Calculated properties

rock-salt PbSe ((001)-plane biaxial strain: -1.6%) was studied in LDA, where its energy relative to the unstrained cell equals 7.069 meV/atom and its mean in-plane stress, positive in tension equals -2.790 GPa.